Computed values

| Compound | Case | Method | Remark | Lowest segregation energy, referenced to an interstitial site in bulk Mo (negative values favour segregation) [eV] |
|---|---|---|---|---|
| bcc Mo Σ13 (431)[-111] symmetric tilt grain boundary containing C | 1 solute atom per 1.01 nm² | r2SCAN | this method missed its lab check | -1.77 |